{"formula": "α-cristobalite SiO2(101) with 4.9 Q³ silanols/nm²", "case": "surface O atom (bonded to Si, and to Al of the adsorbate; 0.3 Å below the adsorbate-free surface's top heavy atom) beside the adsorbed product of the step O-AlMe2* + H2O → O-AlMe(OH)* + CH4 (earlier: AlMe3 monomer binds at O-H and loses Me as CH4), coverage 0.61 × 10¹⁴ cm⁻²", "xc": "HSE06 ΔSCF on r²SCAN+rVV10 geometries", "remark": "its lab check passed, but had no case like this; the product may have lower forms", "oxygen 1s ionisation energy referred to the adsorbate-free surface's vacuum level after calibration against a single measured line [eV]": 536.74, "oxygen 1s core-electron binding energy shift (ΔCEBE) from the same level in the substrate [eV]": -1.21}
{"formula": "amorphous In-Ga mixed oxide with a molar In-to-Ga ratio of 3:1", "case": "Ga atom (neighbours O at 1.86, 1.92, 1.94, 1.98 and 2.04 Å; nearest metal In at 3.07 Å; 2.44 Å from the defect) at interstitial H (charge +1; as a hydroxyl; nearest metals Ga at 2.4 Å, In at 2.5 Å, Ga at 2.5 Å, In at 2.5 Å and In at 2.6 Å)", "xc": "HSE06 on r²SCAN geometries", "remark": "such values missed their lab check; a learned potential made the glass; the structure isn't a minimum in HSE06", "⁷¹Ga quadrupolar coupling constant C_Q [MHz]": 20.7, "asymmetry parameter of the nuclear quadrupole interaction": 0.84}
{"formula": "two-atom system of uncharged Kr and Rh in free space", "case": "lowest electronic state found, relative to the separated-atom limit", "xc": "scalar-relativistic ωB97M-V", "remark": "not checked against measurements", "E_int at R = 1.3 Å [eV]": 48.45, "E_int at R = 1.4 Å [eV]": 31.40, "E_int at R = 1.5 Å [eV]": 20.35, "E_int at R = 1.6 Å [eV]": 13.12, "E_int at R = 1.8 Å [eV]": 4.988, "E_int at R = 2 Å [eV]": 1.512}
{"formula": "bare Ru(0001) surface", "case": "reaction Ru(C6H6)(chd) → Ru(chd)* + C6H6* (Ru(C6H6)(chd) = (benzene)(1,3-cyclohexadiene)ruthenium) at a full inhibitor layer of butanethiol (bound by BuSH → C4H9S* + ½ H2; 5.7 per nm²), less one molecule per cell,, in-plane cell area 1.57 nm²", "xc": "rev-vdW-DF2//r²SCAN+rVV10", "remark": "not checked against measurements; a structure isn't fully relaxed; from a constrained structure, not a true saddle; the true top may be higher", "ETS relative to the separated reactants [eV]": 1.67, "transition-state energy relative to the adsorbed state [eV]": 2.21, "ETS(inhibited) − ETS(uninhibited), each at its best site [eV]": 4.22}
{"formula": "amorphous InGaZnO4 (cooled at 3 K/ps)", "case": "O atom (bonded to 1 In and 2 Ga at 1.89 to 2.17 Å), defect-free, quenched sample 3", "xc": "HSE06 on r²SCAN geometries", "remark": "such values missed their lab check; a learned potential made the glass", "NQCC C_Q for ¹⁷O [MHz]": 5.34}
{"formula": "bare W(110)", "case": "Al atom (in CH3Al; bonded to C, and to 4 W of the surface) of reacted AlMe3 (split into CH3Al (on W) and 2 × CH3 (on W)), coverage 0.88 per nm²", "xc": "r²SCAN on r²SCAN+rVV10 geometries", "remark": "other products may be lower", "Al Bader charge (ground state) [e]": 1.50, "Bader charge of Al with the core hole (hole charge included) [e]": 0.25, "gain in QTAIM electron population of the adsorbate due to the core hole (exaggerates the charge transfer)": 2.08}
{"formula": "amorphous In-Ga-Zn oxide (In:Ga:Zn = 4:2:3)", "case": "In atom (neighbours O at 2.01, 2.03, 2.11 and 2.11 Å; nearest metal Zn at 3.20 Å; 2.57 Å from the defect) at an O vacancy (charge +2; the missing O was bonded to 2 In and 1 Zn; nearest metals Zn at 2.0 Å, In at 2.4 Å, In at 2.6 Å, In at 3.1 Å and Zn at 3.1 Å)", "xc": "r²SCAN", "remark": "such values missed their lab check, which had only other elements; a learned potential made the glass", "¹¹⁵In C_Q [MHz]": 326, "asymmetry parameter of the nuclear quadrupole interaction": 0.41}
{"formula": "hydroxylated monoclinic HfO2(-111), with 2.3 terminal OH and 2.3 bridging OH per nm²", "case": "reaction O-H* + MoO2Cl2 → O-MoO2Cl* + HCl (first ligand exchange), 1.31 nm² cell", "xc": "r²SCAN+rVV10", "remark": "not checked against measurements", "reactant adsorption energy (negative if bound) [eV]": -2.34, "reaction energy ΔE, separated reactants → separated products [eV]": -1.48, "overall reaction energy at the best site found, separated reactants to separated products [eV]": -1.88, "reaction energy from separated reactants to adsorbed products, before desorption [eV]": -2.09, "energy required to desorb the gaseous product [eV]": 0.61}
{"formula": "monoclinic (P21/c) Hf0.5Zr0.5O2 with Mo on 12.5% of the cation sites and compensating vacancies on 6.25% of the cation sites", "case": "stress-free, one quasi-random Zr14Hf12Mo4O64 cell", "xc": "r²SCAN+rVV10", "mean Born dynamical charge of Mo [e]": 5.94, "mean Born dynamical charge of Hf [e]": 5.33, "mean Born dynamical charge of Zr [e]": 5.34, "mean Born dynamical charge of O [e]": -2.54}
{"formula": "initially bare Ge(100), with buckled dimers (p(2×2)), after adsorbing 12.5 Cl per nm²", "case": "reaction Cl(g) → Cl(surface), 1.28 nm² cell", "xc": "rev-vdW-DF2//r²SCAN+rVV10", "remark": "r2SCAN+rVV10 missed its lab check on metals; a rebuilt layer, which a real surface needn't reach", "average reaction energy from zero to this coverage [eV]": -3.02}
{"formula": "loss of one Cl atom from adsorbed MoOCl2 to the Mo(110) surface, leaving MoOCl* and Cl*", "xc": "optB88-vdW//rev-vdW-DF2", "remark": "the same calculation in rev-vdW-DF2 missed its lab check", "transition-state energy relative to the adsorbed reactant [eV]": 0.14}
{"formula": "amorphous Ga-Zn mixed oxide with a molar Ga-to-Zn ratio of 1:5", "case": "O vacancy holding one H (charge 0; as H on metal; the missing O was bonded to 5 Zn; nearest metals Zn at 2.0 Å, Zn at 2.2 Å, Zn at 2.2 Å, Zn at 2.4 Å and Zn at 2.4 Å)", "xc": "LAK on r²SCAN geometries", "remark": "not checked against measurements; a learned potential made the glass; it may ionize in a larger cell; this form is never the stable one in HSE06", "standard deviation of the complete electron paramagnetic resonance line shape from hyperfine coupling to indium, gallium and hydrogen nuclei [mT]": 6.1, "standard deviation of the full EPR spectrum due to In, Ga and H hyperfine splittings excluding the largest-contributing nucleus [mT]": 1.7, "normalized participation ratio of the spin density (~150-atom cell)": 0.060}